[r2SCAN+rVV10] rhombohedral Sb2Te3 (R-3m), interstitial W: nearest-neighbour distance dNN of W (neighbour: Te), charge 0 = 2.48 Å
[r2SCAN+rVV10] monoclinic BiSbTe3 (P2/m), tungsten dopant on a bismuth site (WBi), an ordered alloy: nearest-neighbour distance dNN of W (neighbour: Te), charge +3 = 2.71 Å, off-centre displacement of the W atom at charge +3 = 0.18 Å, nearest-neighbour distance dNN of W (neighbour: Te), charge 0 = 2.78 Å, off-centre displacement of the W atom at charge 0 = 0.24 Å